According to r²SCAN+SOC, a neutral Y-on-Ga antisite in Y3CuGa2Al3 [P31m] (cell size N_atoms = 27) has a density of states within about 0.4 eV of the Fermi level of 0.448 states/eV per atom.
At the EV93 level, La3Pt4Ga4 [C2/m] shows a density of states within about 0.4 eV of the Fermi level of 0.498 states/eV per atom.
According to LDA, a neutral Cu-on-Ru antisite in Y2Ru3Cu [R-3m] (cell size N_atoms = 24) has a density of states within about 0.4 eV of the Fermi level of 0.915 states/eV per atom.
At the r²SCAN level, ZnRu7Si8 [Fd-3m] (well-separated dopants) shows a density of states within about 0.4 eV of the Fermi level of 0.220 states/eV per atom and an interaction energy of the pair (negative for attraction) of -0.111 eV.
According to BLYP, Sr2Ca6Ir [Fm-3m] has a density of states within about 0.4 eV of the Fermi level of 0.749 states/eV per atom.
According to GGA-PBEsol, Sc substituting for Ca in 6R-CaSi2 [R-3m] (1 in 8) has a density of states within about 0.4 eV of the Fermi level of 0.264 states/eV per atom.
At the GGA-PBEsol level, Ge incorporated on the Ga sublattice in TiNbGaAl [Pmmm] (1 of 8 replaced) shows a density of states within about 0.4 eV of the Fermi level of 0.548 states/eV per atom.
According to HSE, Ti incorporated on the Ta sublattice in Zr2TaMoC4 [P1] (1 of 4 replaced) (remark: doubtful: the cell isn't fully relaxed) has a density of states within about 0.4 eV of the Fermi level of 0.236 states/eV per atom.
According to r²SCAN-L, D022 vanadium trialuminide (remark: doubtful: the average over energy may be far from the value at the Fermi level itself, and can even change the other way) has a density of states within about 0.4 eV of the Fermi level of 0.272 states/eV per atom.
At the MS-B86bl level, a neutral S vacancy defect (site 3 of 3) in NbW2S3Se3 [P3m1] (cell size N_atoms = 36) (remark: doubtful: the cells may differ in a second way, such as a distortion that only some of them made, so their differences needn't come from the stated change) shows a density of states within about 0.4 eV of the Fermi level of 0.284 states/eV per atom.
At the r²SCAN level, Y incorporated on the Sr sublattice in Ba5Sr4Ca4 [P-1] (1 of 8 replaced) shows a density of states within about 0.4 eV of the Fermi level of 1.371 states/eV per atom.
According to optPBE-vdW, Ge incorporated on the Si sublattice in ZrPd2Si2 [I4/mmm] (1 of 10 replaced) has a density of states within about 0.4 eV of the Fermi level of 0.521 states/eV per atom.
According to GGA-PBEsol, Na incorporated on the Sr sublattice in Sr2Rh3Sn [R-3m] (1 of 8 replaced) has a density of states within about 0.4 eV of the Fermi level of 0.698 states/eV per atom.
At the r²SCAN+SOC level, Mg substituting for Ir in Cr3Ir [Pm-3n] (25% Mg) shows a density of states within about 0.4 eV of the Fermi level of 1.107 states/eV per atom.
According to optPBE-vdW, Sr4BiP2 [I-42d] has a density of states within about 0.4 eV of the Fermi level of 0.794 states/eV per atom.
At the HSE level, Re3P4 [P-1] shows a density of states within about 0.4 eV of the Fermi level of 0.296 states/eV per atom.
According to MS1, Ru4Zn2GaGe [P4/mmm] has a density of states within about 0.4 eV of the Fermi level of 0.987 states/eV per atom.
According to optB88-vdW, Si incorporated on the Al sublattice in HfCu2Al [P63/mmc] (1 of 8 replaced) has a density of states within about 0.4 eV of the Fermi level of 0.352 states/eV per atom.
According to optB88-vdW, Sr incorporated on the Ba sublattice in BaLaTe2 [R3m] (1 of 7 replaced) has a density of states within about 0.4 eV of the Fermi level of 0.543 states/eV per atom.
At the r²SCAN level, CrCo3 [P4/mmm] shows a density of states within about 0.4 eV of the Fermi level of 0.908 states/eV per atom, a spin polarisation near the Fermi level of -24.96 % and a largest spin moment on one atom of 1.931 μB.
At the GGA-PBEsol level, Cu incorporated on the Au sublattice in δ-AuSn [P63/mmc] (1 of 16 replaced) shows a density of states within about 0.4 eV of the Fermi level of 0.332 states/eV per atom.
At the GGA-PBEsol level, a neutral Mg-on-Ga antisite in MgAu8Ga2 [P-1] (cell size N_atoms = 33) shows a density of states within about 0.4 eV of the Fermi level of 0.251 states/eV per atom.
At the HSE level, Ca incorporated on the Sr sublattice in SrMg6Al2 [P4/mmm] (1 of 4 replaced) shows a density of states within about 0.4 eV of the Fermi level of 0.341 states/eV per atom.
At the HSEsol level, a neutral C vacancy in W2Cr2CN3 [P-6m2] (32-atom cell) shows a density of states within about 0.4 eV of the Fermi level of 0.372 states/eV per atom.
At the r²SCAN level, a neutral Se vacancy defect (site 3 of 6) in NbMo3Se6Te2 [P3m1] (cell size N_atoms = 36) shows a density of states within about 0.4 eV of the Fermi level of 0.313 states/eV per atom.
According to r²SCAN, Au incorporated on the Pd sublattice in L12 FePd3 [Pm-3m] (1 of 24 replaced) has a density of states within about 0.4 eV of the Fermi level of 0.752 states/eV per atom, a spin polarisation near the Fermi level of -47.37 % and a largest spin moment on one atom of 3.499 μB.
At the r²SCAN level, a neutral Rh-on-Ti antisite in TiRhCo4 [F-43m] (24-atom cell) (remark: doubtful) shows a density of states within about 0.4 eV of the Fermi level of 0.907 states/eV per atom, a spin polarisation near the Fermi level of -59.49 %, a net spin moment of the cell of 29.81 μB and a largest spin moment on one atom of 1.886 μB.
At the GGA-PBEsol level, Pd incorporated on the Pt sublattice (next to 1 Al, 7 Pt and 4 Zn) in Pt5Zn2Al [Pbam] (1 of 20 replaced) shows a density of states within about 0.4 eV of the Fermi level of 0.381 states/eV per atom.
According to LDA, Mg2Fe3P [R-3m] (remark: not the ground state) has a density of states within about 0.4 eV of the Fermi level of 0.848 states/eV per atom, a spin polarisation near the Fermi level of -39.53 % and a largest spin moment on one atom of 1.713 μB.
According to rMS-RPBEl, Bi incorporated on the Ru sublattice in RuSn2 [I4/mcm] (25% Bi doping) has a density of states within about 0.4 eV of the Fermi level of 0.456 states/eV per atom.
According to r²SCAN, Pt5Pd2Zn [I4/mmm] has a density of states within about 0.4 eV of the Fermi level of 0.911 states/eV per atom.
According to GGA-PBEsol, Ag incorporated on the Pt sublattice in MnPtGe [P-6m2] (1 of 12 replaced) has a density of states within about 0.4 eV of the Fermi level of 0.478 states/eV per atom, a spin polarisation near the Fermi level of -27.20 % and a largest spin moment on one atom of 3.587 μB.